{"compound": "Ta(NMe2)5 adsorbed on bare Mo(110)", "system": "coverage 0.89 per nm², intact", "method": "rev-vdW-DF2", "remark": "the same calculation in r2SCAN+rVV10 missed its lab check; partly dissociated, with a bond stretched by over 18%; at best metastable, as a reacted form is lower in r2SCAN+rVV10", "binding energy to the surface (negative if bound) [eV]": -2.12}
{"compound": "an O vacancy with added Cl near the interface of orthorhombic Hf0.5Zr0.5O2(100) on amorphous SiO2", "system": "0.3 Å into the orthorhombic Hf0.5Zr0.5O2 from interface 1", "method": "r2SCAN", "remark": "one site in one model; shallow levels aren't counted; includes a wider rearrangement of the stack", "stable charge q for EF at the VBM of orthorhombic Hf0.5Zr0.5O2 [e]": 2, "most stable charge state for EF at the conduction band minimum of orthorhombic Hf0.5Zr0.5O2 [e]": -1}
{"compound": "Si(100)-p(2×2) (clean, buckled dimers)", "system": "F atom (bonded to Ta; F-Ta 1.83 Å) of intact adsorbed TaF5, coverage 0.85 per nm²", "method": "r²SCAN+rVV10", "remark": "partly dissociated, with a bond stretched by over 18%", "Δz above the uppermost heavy atom of the adsorbate-free surface [Å]": 3.2}
{"compound": "BaMg4Si3", "space_group": "P4/mmm", "system": "r2SCAN structure", "method": "PBEsol", "Sharvin conductance per unit area through the (001) plane [×10¹⁵ S/m²]": 0.0897, "Sharvin conductance per unit area through the (100) plane [×10¹⁵ S/m²]": 0.134, "Sharvin conductance per unit area through the (110) plane [×10¹⁵ S/m²]": 0.141, "Sharvin conductance per unit area through the (101) plane [×10¹⁵ S/m²]": 0.132, "Sharvin conductance per unit area through the (111) plane [×10¹⁵ S/m²]": 0.138}
{"compound": "gas-phase dissociation TiCl4(OMe2)⁺ → TiCl3(OMe2) + Cl⁺", "method": "ωB97M-V//ωB97X-D3(BJ)", "remark": "not checked against measurements", "0 K dissociation energy [eV]": 6.12}
{"compound": "free pair of neutral chlorine and tantalum atoms", "system": "lowest electronic state found, relative to the separate atoms", "method": "scalar-relativistic CCSD(T)", "remark": "not checked against measurements; lacks spin-orbit coupling, which matters here; less sure, as one determinant describes the pair poorly", "interatomic potential at 1.8 Å [eV]": -1.013, "interatomic potential at 2 Å [eV]": -3.612}
{"compound": "amorphous SiO2 surface with an OH density of 4.1 nm⁻²", "system": "reaction O-[C4H12NSi]* + Hf(MeCp)2Me(OMe) → O-Hf(MeCp)2(OMe)* + [C4H12NSi]Me (Hf(MeCp)2Me(OMe) = methoxo(methyl)bis(methylcyclopentadienyl)hafnium) at a full inhibitor layer of bis(dimethylamino)dimethylsilane (bound by SiMe2(NMe2)2 + H* → SiC4H12N* + C2H7N; 2.1 per nm²), 1.45 nm² cell", "method": "r²SCAN+rVV10", "remark": "an unconfirmed saddle; one patch of a glass that a learned potential made; the slab has a lower form", "reacting Si–C bond distance at the saddle point [Å]": 2.30, "reacting Hf–O bond distance at the saddle point [Å]": 4.40, "reacting Si–O bond distance at the saddle point [Å]": 1.78, "reacting Hf–C bond distance at the saddle point [Å]": 2.35}
{"compound": "extra Al atom in OSG (SiCOH) in which one quarter of the bridges are CH2", "system": "charge +1, mean over cells' lowest sites", "method": "r2SCAN", "remark": "the glass is a bond-switching model", "Bader partial charge of aluminum [e]": 2.43, "total magnetisation [μB]": 0}